[r²SCAN+rVV10] β-ZrF4 (-111) facet, ligand transfer F* + Ga(CH3)3 → CH3* + GaF(CH3)2, which hands CH3 to a top Zr atom (originally bonded to 6 F), 1.80 nm² surface cell: C-Zr distance at the transition state (a bond that the reaction forms) = 2.27 Å, Ga-F distance at the transition state (a bond that the reaction forms) = 1.91 Å, Ga-C distance at the transition state (a bond that the reaction breaks) = 2.83 Å, F-Zr distance at the transition state (a bond that the reaction breaks) = 2.09 Å, lower bound on the transition state's imaginary frequency = 47 cm-1